Q: What does HSE06 give for a VK2Br6(001) slab (space group C2/m, no. 12) (slab thickness = 11.8 Å)?
A: The avg. NN distance rNN is 2.671 Å, the film thickness measured between the outermost atomic centers is 9.528 Å and the shortest interatomic distance is 2.389 Å.

Task: estimate the mBEEF result for As on the Se site (As(Se)) (2-fold site) in Ag2TeSe4 (space group Pbam, no. 55) (substituted fraction x = 1/16) (remark: doubtful: the cells may differ in a second way, such as a distortion that only some of them made, so their differences needn't come from the stated change).
Answer: D(E) averaged from about 0.4 eV below to about 0.4 eV above EF 0.392 states/eV per atom

Task: estimate the PBEsol result for HgMg4SeTe4 (space group Imm2, no. 44).
Answer: volume 32.2 Å3/atom

Q: What does r2SCAN give for a neutral Sb antisite on the Al site (Sb(Al)) (site 2 of 3) in Al3Ga2In2Sb7 (space group P1, no. 1) (28-atom host supercell, chemical potentials taken from the elemental phases)?
A: The formation enthalpy is 1.98 eV.

Q: What does rev-vdW-DF2 give for PtPdMnO6 (space group P312, no. 149)?
A: The Hill-averaged shear modulus GH is 46.02 GPa, the Hill-averaged Young's modulus is 113.8 GPa, the maximum atom-resolved spin moment is 2.742 μB, the enthalpy of mixing ΔH_mix from the P-31m end members MnPd2O6 and MnPt2O6 is -4.580 meV per atom and the νH is 0.236.

Task: estimate the BEEF-vdW result for Si substituting for Ga (site 2 of 3) in Sr2Pt3AuGa4 (space group C222) (1 in 12).
Answer: D(E) averaged from about 0.4 eV below to about 0.4 eV above EF 0.490 states/eV per atom

Task: estimate the PBEsol result for Ni on the Ag site (Ni(Ag)) (site 3 of 4) in InCu3Ag2 (space group P3m1, no. 156) (substituted fraction x = 1/16) (remark: doubtful).
Answer: substitutional energy 0.47 eV

Q: What does PBEsol give for NbTa3Sr4O14 (space group Amm2, no. 38)?
A: The me* is 0.64 m_e.

Q: What does HSEsol+SOC give for Y8C2BiSb3 (space group Amm2)?
A: The D(E) averaged from about 0.4 eV below to about 0.4 eV above EF is 0.624 states/eV per atom.

Task: estimate the PBEsol result for an AlIn2BSb4(010) slab (space group Cm, no. 8) (slab thickness = 8.6 Å).
Answer: electron affinity χ 4.17 eV

Q: What does r2SCAN give for a RuBa2O2Se2(010) slab (space group C2/m, no. 12) (slab thickness = 10.0 Å)?
A: The electron affinity χ is 2.71 eV.

Q: What does r²SCAN+rVV10 give for Mg on the Li site (Mg(Li)) in trilithium tantalate (space group I-43m, no. 217) (substituted fraction x = 1/12)?
A: The total magnetic moment per cell is 1 μB and the maximum atom-resolved spin moment is 0.315 μB.

Q: What does HSE06 give for an Al2IrTi(100) slab (space group I-4m2, no. 119) (slab thickness = 7.8 Å) (remark: doubtful: it includes the strain energy of another functional's geometry)?
A: The surface energy σ is 1.90 J/m2.

Task: estimate the LDA result for RhFe4Zr5 (space group P4/mmm, no. 123).
Answer: D(E) averaged from about 0.2 eV below to about 0.2 eV above EF 0.692 states/eV per atom, spin polarization ratio near the Fermi energy 31.33 % and maximum atom-resolved spin moment 0.566 μB

Q: What does rev-vdW-DF2 give for Sn3HfS4Se2Te2 (space group Cm, no. 8)?
A: The volume is 26.5 Å3/atom.

Q: What does r2SCAN give for Ti on the Nb site (Ti(Nb)) in NiRu2Nb (space group P4/mmm, no. 123) (substituted fraction x = 1/8)?
A: The D(E) averaged from about 0.4 eV below to about 0.4 eV above EF is 0.797 states/eV per atom.

Task: estimate the HSE06 result for a silver orthosilicate(001) slab (space group P42/n, no. 86) (slab thickness = 7.0 Å).
Answer: surface energy σ 0.66 J/m2

Task: estimate the r2SCAN result for an AuSrBa4(010) slab (space group P21/m, no. 11) (slab thickness = 12.5 Å).
Answer: avg. NN distance rNN 3.425 Å, film thickness measured between the outermost atomic centers 11.94 Å and shortest interatomic distance 3.089 Å

Q: What does r2SCAN give for a neutral Fe vacancy (next to 6 Fe and 2 Ni) in Fe5Co2Ni (space group Pm) (32-atom cell, from the pure elements)?
A: The formation enthalpy is 1.77 eV.

Q: What does r²SCAN+D4 give for a neutral Ar interstitial (Ar(i)) in demicheleite-(Cl) (bismuth thiochloride) (space group Pnma, no. 62) (24-atom host supercell, chemical potentials taken from the elemental phases) (remark: doubtful: it includes the strain energy of another functional's geometry)?
A: The formation enthalpy is 1.89 eV.

Q: What does SevenNet-0 (machine-learned potential) give for Zn2Cd2Se3Te (space group R3m, no. 160)?
A: The volume is 28.2 Å3/atom.

Q: What does r²SCAN+SOC give for Hf2Te3Se5 (space group Pm)?
A: The formation energy from the elements is -0.75 eV per atom.

Q: What does r2SCAN give for a neutral Ir vacancy (V(Ir)) in InIr2Ti2 (space group P4/mbm, no. 127) (40-atom host supercell, chemical potentials taken from the elemental phases)?
A: The formation enthalpy is 2.40 eV.

Q: What does r2SCAN give for IrHf4As (space group P4/mcc, no. 124)?
A: The D(E) averaged from about 0.4 eV below to about 0.4 eV above EF is 0.786 states/eV per atom.

Q: What does r2SCAN give for SnPd7Te8 (space group P2/m) (middle pair)?
A: The minimum distance between the two tin atoms is 4.155 Å.

Task: estimate the r2SCAN result for Al4Co3 (space group R-3m, no. 166).
Answer: D(E) averaged from about 0.2 eV below to about 0.2 eV above EF 0.689 states/eV per atom

Task: estimate the HSE06 result for a LuH2O2Cl(010) slab (space group P21/m, no. 11) (slab thickness = 3.5 Å).
Answer: ionization potential (IP) 7.55 eV

Q: What does PBEsol give for Ni3Co3WNb (space group Amm2, no. 38)?
A: The computed bandgap energy is 0.00 eV.

Task: estimate the optPBE-vdW result for V substituting for Mn in CrMnAs (space group P4/nmm) (1 in 8) (remark: doubtful: it includes the strain energy of another functional's geometry).
Answer: substitutional energy -0.32 eV

Q: What does r²SCAN+D3(BJ) give for Mg on the In site (Mg(In)) (site 5 of 5) in SnIn5Sb3Te (space group P1, no. 1) (substituted fraction x = 1/15)?
A: The computed widest DOS gap near the Fermi level EF is 0.271 eV and the computed HOMO-LUMO energy gap ΔEHL is 0.000 eV.

Q: What does HSE06 give for a neutral Li interstitial (Li(i)) in americium trichloride (space group P63/m, no. 176) (24-atom host supercell, chemical potentials taken from the elemental phases) (remark: doubtful: it includes the strain energy of another functional's geometry)?
A: The formation enthalpy is -2.62 eV.

Q: What does HSE06 give for an InIr2Nb2(100) slab (space group P4/mbm, no. 127) (slab thickness = 11.5 Å)?
A: The workfunction is 4.16 eV.